DFT results

| formula | space group | case | theory | surface energy [J/m²] |
|---|---|---|---|---|
| (110) PaTiTc2 surface | #225 | - | r2SCAN | 1.70 |
| (112) TbNi2Sb2 surface | #129 | no spin | r2SCAN | 0.82 |